[rev-vdW-DF2] the reaction AlBr* → Al* + Br* on Mo(321) (remark: this method puts whole depositions too far uphill): reaction energy (each species adsorbed separately) = -0.43 eV
[RPBE//rev-vdW-DF2] SiH2 adsorbed on Si-terminated C54-TiSi2(111) (remark: the same calculation in rev-vdW-DF2 missed its lab check): formation energy (against SiH4(g) and H2(g)) = 0.03 eV
[PBEsol on rescaled r2SCAN geometries (VASP)] AlSb [No. 216], tin replacing antimony at the intrinsic stacking fault on the (111) plane, charge -1 (remark: not checked against measurements; uncertain by about 0.005 eV from the potential step across the fault): segregation energy (on the site nearest the fault plane, negative if bound, from the side of the polar fault on which the guest's energy is lower) = 0.008 eV, segregation energy (on the lowest site near the fault, negative if bound, from the side of the polar fault on which the guest's energy is lower) = 0.004 eV
[HSE06 on r2SCAN geometries] amorphous 3:1:2 indium-gallium-zinc oxide, O atom (bonded to 2 In and 1 Ga; 3.79 Å from the defect) at interstitial H (charge +1; as a hydroxyl; nearest metals Ga at 2.7 Å, In at 2.8 Å, In at 2.8 Å, In at 2.8 Å and Zn at 2.9 Å) (remark: such values missed their lab check; a learned potential made the glass; includes a lasting rearrangement of the glass): quadrupole coupling C_Q of ¹⁷O = 4.42 MHz
[HSE06 on r2SCAN geometries] amorphous InGaZnO4 of low density (5.24 g/cm³), O atom (bonded to 1 In, 1 Ga and 1 Zn; 2.59 Å from the defect) at an O vacancy holding one H (charge +1; as H on metal; the missing O was bonded to 1 Ga and 2 Zn; nearest metals Ga at 1.9 Å, Zn at 2.1 Å, Zn at 2.2 Å, Zn at 3.0 Å and Ga at 3.0 Å) (remark: such values missed their lab check; a learned potential made the glass; includes a lasting rearrangement of the glass): quadrupole coupling C_Q of ¹⁷O = 4.87 MHz
[r²SCAN] amorphous 1:3:6 indium-gallium-zinc oxide, Zn atom (neighbours O at 1.98, 1.98, 1.99 and 2.06 Å; nearest metal Zn at 2.86 Å; 1.88 Å from the defect) at an O vacancy (charge +1; the missing O was bonded to 2 Ga and 2 Zn; nearest metals Ga at 1.8 Å, Zn at 1.9 Å, Ga at 2.4 Å, Zn at 2.4 Å and Ga at 3.5 Å) (remark: not checked against measurements; a learned potential made the glass; the isotropic part lacks core polarization; this form is never the stable one in HSE06): isotropic ⁶⁷Zn hyperfine coupling = 8.6 MHz, principal ⁶⁷Zn hyperfine value (smallest in size) = 5.8 MHz, principal ⁶⁷Zn hyperfine value (middle in size) = 8.4 MHz, principal ⁶⁷Zn hyperfine value (largest in size) = 11.5 MHz
[HSE] zinc-blende SiGe, Rh at the Si position, an ordered alloy, in its lowest form at each charge (remark: not checked against measurements): relaxation volume (charge +1, Fermi level at the valence band top) = -1.2 Å³, relaxation volume (charge +1, Fermi level at the conduction band bottom) = -4.0 Å³, slope of the formation energy with tensile biaxial strain in the (001) plane (charge +1, Fermi level at the valence band top) = 8 meV/%, slope of the formation energy with tensile strain under uniaxial stress along [110] (charge +1, Fermi level at the valence band top) = 4 meV/%
[HSE06-D3(BJ)//r2SCAN+rVV10 with a CCSD(T) cluster correction] (0001) face of alpha-quartz SiO2 bearing 9.7 fluorine atoms per square nanometer, etch step (*O)SiF3 + HF(g) + HF(g) → *OH + HF(g) + SiF4(g) (HF breaking the last Si-O back bond, with a second HF as the proton's relay; once the site has reacted with 1 HF), 1.44 nm² cell (remark: r2SCAN+rVV10 missed its lab check on barriers; a higher saddle may lie on the way; a lower adsorbed state, with the proton already passed, may exist; the saddle covers only a later part of the step): activation barrier (from the adsorbed state) = 1.58 eV
[LAK] Pt3Ge2 [No. 63], r2SCAN structure, axes a < c < b: ballistic conductance per area (across the (111) plane) = 0.677 ×10¹⁵ S/m²
[r2SCAN on r2SCAN+rVV10 geometries] fluorinated (-111) face of monoclinic-phase HfO2 carrying 18.3 fluorine atoms per square nanometer, C atom (bonded to H and 2 C) of intact adsorbed acetylacetone (enol), coverage 0.76 per nm² (remark: the surface is metastable, as it has a lower form; a bond of the surface opens): Bader charge of C (ground state) = 0.12 e, Bader charge of C (with the core hole, counting its charge) = -1.25 e, adsorbate's gain of Bader electrons with the core hole (which overstates the charge transfer) = 0.13
[ωB97M-V//ωB97X-D3(BJ)] gas-phase dissociation MeCH=NH → CH2CHNH + H, parent molecule: ethanimine (remark: not checked against measurements): bond dissociation energy at 0 K = 3.89 eV
[ωB97M(2)//PBE0-D3(BJ)] gas-phase reaction B(OH)2 → B(OH) + OH (remark: not checked against measurements): bond dissociation enthalpy at 298 K = 410.9 kJ/mol